DFT results

## W5Ge3 (tungsten germanide) [I4/mcm, No. 140], -3% biaxial strain parallel to (001), zero out-of-plane strain
MACE-MPA-0 (machine-learned potential) results
strain energy E_s: 72.03 meV/atom
mean in-plane stress (negative in compression): -29.53 GPa

## rhombohedral perovskite potassium niobate, -4.5% equibiaxial strain in (11-20)
SCAN+rVV10 results
strain energy E_s: 54.51 meV/atom
mean in-plane stress (negative in compression): -16.84 GPa

## Rb2HgF6 (rubidium mercury fluoride) [Fm-3m, No. 225], -1.6% uniaxial deformation along [001]
PBEsol results
strain energy E_s: -0.221 meV/atom
uniaxial stress σ (positive in tension): 0.135 GPa

## SnGeSSe [Pm], +2.25% shear strain between [100] and [001]
LDA results
strain energy E_s: 0.959 meV/atom
τ: 0.603 GPa